crystal, system, functional, d_min(N_ads-Ni_surf) [Å]
pyridine adsorbed on bare Ni(100), "coverage 1.04 per nm², intact", rev-vdW-DF2, 1.91